Calculated properties

Formula  System  Theory  Remark  Result
unsupported 5-cation-layer HfO₂ (111) slab cleaved from the centrosymmetric orthorhombic Pbcn phase  indexed on a 4.9 × 5.7 × 5.2 Å cell, at -1.5% biaxial strain, bare  LDA on r2SCAN+rVV10 geometries  not checked against measurements; it may have no barrier to the lower form; only metastable  surface energy σ (mean of both faces, relative to the equally strained crystal) 1.62 J/m²; E − E_bulk(monoclinic P21/c, unstrained) 657.6 meV per cation; magnitude of the vacuum-level step across the film 0.13 eV
substrate-free cubic CeO₂ film (Fm-3m fluorite phase, (111) orientation, 5 cation layers)  with 3 × (O replaced by 2 F) on each face per 51 Å² cell  LDA on r2SCAN+rVV10 geometries  not checked against measurements  surface energy σ (mean of both faces, relative to the crystal and free HF and H2O at 0 K) -0.45 J/m²; energy relative to the bulk cubic (fluorite, Fm-3m) phase and free HF and H2O at 0 K -142.7 meV per cation; ΔE per O → 2 F exchange vs. the bare slab (HF in, H₂O out, negative if favorable) -1.557 eV; magnitude of the vacuum-level step across the film 0.00 eV
unsupported 8-cation-layer Hf₀.₅Zr₀.₅O₂ (100) slab cleaved from the tetragonal P42/nmc phase  indexed on a 3.6 × 3.6 × 5.2 Å cell, Hf and Zr in alternate planes, bare  PBEsol on r2SCAN+rVV10 geometries  not checked against measurements; it may have no barrier to the lower form; only metastable  surface energy σ (mean of both faces) 1.55 J/m²; relative energy ΔE referenced to monoclinic P21/c bulk 555.1 meV per cation
a free-standing (001) film of 6 cation layers cut from antipolar orthorhombic (Pbca) ZrO2  indexed on a 10.1 × 5.3 × 5.1 Å cell, with 2 × (O replaced by 2 F) on each face per 53 Å² cell  LDA on r2SCAN+rVV10 geometries  not checked against measurements  surface energy σ (mean of both faces, relative to the crystal and free HF and H2O at 0 K) 0.07 J/m²; relative energy (references: monoclinic P21/c bulk, free HF and free H₂O, 0 K) 47.0 meV per cation; parent-crystal ΔE vs. bulk monoclinic (P21/c) 26.4 meV per cation; magnitude of the vacuum-level step across the film 0.00 eV